Computed values

Calculations on the PdYAs2 (101) surface (space group P4/nmm) (film thickness 11.1 Å) with BLYP yield a work function of 4.16 eV.
With optB88-vdW, we obtain for the (100) surface of Ca2PF (space group Pmmn) (9.6 Å film) a work function of 2.41 eV.
Calculations on the (101) surface of TaCo5Al4 (space group P4/mmm) (8.2 Å film) with PBEsol yield a work function of 4.12 eV.
Calculations on the WCaF6 (001) surface (space group Fm-3m) (film thickness 12.6 Å) with TM yield a work function of 3.47 eV.
Calculations on the (110) surface of BaLa3 (space group P4/mmm) (10.5 Å film) with HISS yield a work function of 2.43 eV.
With PBEsol, we obtain for the Mo4Ta5 (100) surface (space group I4/mmm) (film thickness 19.3 Å) a work function of 4.13 eV.
Calculations on the Au5Pt (010) surface (space group Cmmm) (film thickness 11.9 Å) with PBEsol (remark: doubtful: the k-mesh, or the interpolation on it, may be too coarse) yield a work function of 5.34 eV.
Calculations on the Sn3PdLa3Ge2 (10-10) surface (space group P-62m) (film thickness 13.2 Å) with r2SCAN yield a work function of 2.59 eV.